DFT results

compound, symmetry, case, theory, remark, result
wurtzite AlN, "P63mc, #186", "Vac_N–B_Al center, total magnetic moment 1 μB for q = 0 and 0 μB for q = -1", DD-r2SCAN, a lower electronic state was found; one vibration describes it poorly; such values missed their lab check, "S (q = 0, from the q = -1 geometry) 25; accepting-mode phonon energy ħΩ for charge state 0, along the 0/-1 configuration coordinate 69 meV; S (q = -1, from the q = 0 geometry) 27; accepting-mode phonon energy ħΩ for charge state -1, along the 0/-1 configuration coordinate 52 meV; full width at half maximum of the emission band at 0 K for hole capture at charge -1 0.50 eV"
reactant complex of the gas-phase abstraction Co(acac)2 + NH2 → Co(CH3C(O)CHC(CH2)O)(acac) + NH3, -, quintet; acac: acetylacetonate, r2SCAN-D4//ωB97X-D3(BJ), not checked against measurements, "H_rel (298 K, separated reactants as zero) -102.3 kJ/mol"
V_N carrying 2 extra F atoms near the Si3N4 interface with the polar faces of Al0.25Ga0.75N, -, "interface 1, a-Si3N4 on the metal face of Al0.25Ga0.75N(0001), 1.2 Å into the Si3N4", HISS, one site in one model; shallow levels aren't counted, stable charge state across the Al0.25Ga0.75N band gap 1 e
amorphous indium zinc oxide with an atomic In:Zn ratio of 1:2, -, "O atom (bonded to 1 In and 3 Zn; 2.61 Å from the defect) at an O vacancy holding one H (charge +1; as H on metal; the missing O was bonded to 1 In and 3 Zn; nearest metals Zn at 1.9 Å, Zn at 2.0 Å, In at 2.3 Å, Zn at 2.6 Å and Zn at 3.4 Å)", r²SCAN, "not checked against measurements; a learned potential made the glass; without the cell's charged background, about 0.2 eV higher per unit of positive charge; with the core hole its sign may differ", "initial-state chemical shift of the O 1s binding energy from its mean in the defect-free film 0.12 eV; O 1s binding energy shift in the initial-state approximation, relative to the same atom without the defect 0.12 eV"
OH-terminated α-cristobalite SiO2(101) with 4.9 OH nm⁻² as single silanols, -, "reaction O-Ta(NMe2)4* + NH2 → O-Ta(NMe2)3(NMeCH2)* + NH3 (hydrogen abstraction by a radical; following O-H* + Ta(NMe2)5 → O-Ta(NMe2)4* + HNMe2; the grafted Ta is bonded to one O of the surface), simulation cell of area 1.63 nm²", HSE06-D3(BJ)//r2SCAN+rVV10, not checked against measurements; no other adsorption site was searched, E(pre-reaction complex) − E(surface) − E(gas-phase reactant) -0.08 eV
B2Zr, "P6/mmm, #191", "vacancy-mediated K diffusion, substitutional on the Zr site, paired with V_Zr", r²SCAN, not checked against measurements; may not be converged with the cell's size, "vacancy–solute binding energy, positive for attraction -0.36 eV"
trigonal LiNbO3, -, Gd_Li defect, r2SCAN with HSE06 band edges, a further charge may be stable, most positive thermodynamically stable charge state 2 e; minimum stable charge state 1 e
amorphous indium gallium oxide with an atomic In:Ga ratio of 2:1, -, "O atom (bonded to 3 In and 1 Ga at 2.00 to 2.29 Å), defect-free quenched configuration #7", r2SCAN with semicore states, "such values missed their lab check; a learned potential made the glass; the sign means little, as η is near 1", ¹⁷O quadrupole coupling C_Q (eQV_zz/h) -2.03 MHz
amorphous In-Ga oxide (In:Ga = 1:1), -, "In atom (bonded to 5 O; to 6 O without the defect; 2.25 Å from the defect) at an O vacancy (charge 0; the missing O was bonded to 2 In and 1 Ga; nearest metals Ga at 1.6 Å, In at 2.0 Å, In at 2.3 Å, In at 3.6 Å and In at 3.7 Å)", r²SCAN, not checked against measurements; a learned potential made the glass; with the core hole its sign may differ, "initial-state chemical shift of the In 1s binding energy from its mean in the defect-free film 0.66 eV; In 1s binding energy shift in the initial-state approximation, relative to the same atom without the defect 0.51 eV"
transition structure for formation of BBr(CH2CH3)2 and Zn(C2H5)Br via gas-phase ligand exchange of BBr2CH2CH3 with Zn(C2H5)2, -, via the spin-singlet route, ωB97X-D3(BJ), -, imaginary frequency ν‡ (absolute value) 200 1/cm; length of the additional Br-Zn bond between the two reactants 2.90 Å; Mayer bond order of the additional Br–Zn bond between the two reactants 0.15; Hirshfeld charge of the first reactant fragment 0.03 e
monoclinic HfO2, "P21/c, #14", "O_i–Ti_Hf center, charge -1, spin 1/2, about C1 symmetry, nucleus: O with 1 O at 2.03 Å and 3 Hf at 2.08 to 2.22 Å, 2.03 Å from the atom with the most spin", r2SCAN on HSE06 geometries, this charge is never the stable one, CQ(¹⁷O) -4.14 MHz; net unpaired spin inside the atomic Voronoi polyhedron 0.384 electrons
amorphous gallium zinc oxide with an atomic Ga:Zn ratio of 5:1, -, "O atom (bonded to 3 Ga; to 2 Ga and 1 Zn without the defect; 3.62 Å from the defect) at interstitial H (charge -1; as a hydroxyl; nearest metals Ga at 2.5 Å, Ga at 2.8 Å, Ga at 2.8 Å, Ga at 2.8 Å and Zn at 3.2 Å)", r²SCAN, "such values missed their lab check; a learned potential made the glass; metals trap two of the electrons; the sign means little, as η is near 1", ¹⁷O quadrupole coupling C_Q (eQV_zz/h) 3.78 MHz; quadrupolar asymmetry parameter ηQ 0.94